Calculations on Al6Ir2CoTi3 (space group Cmmm) (pressure: 5 GPa) with PET-OMAD-S (machine-learned potential) yield a lowest Γ-point phonon frequency excluding acoustic modes (imaginary reported as negative) of 107.3 cm⁻¹.